DFT-r2SCAN gives a (100) surface slab of Zr$_2$Ge (≈8 Å thick, Ge → Si substitution at the outermost Ge sites) a work function of 3.52 eV.
DFT-HSE06 gives a (001) surface slab of PtCu$_2$ (≈11 Å thick, Cu → Ag substitution at the outermost Cu sites) a work function of 5.07 eV.
DFT-PBEsol predicts that the (100) facet of Ti$_2$Se (C2/m, no. 12) (d$_{slab}$ = 20.6 Å) has a work function of 4.15 eV.
DFT-PBEsol gives the (100) facet of Au$_3$Al$_2$ (Pnma, no. 62) (d$_{slab}$ = 6.0 Å) a work function of 4.51 eV.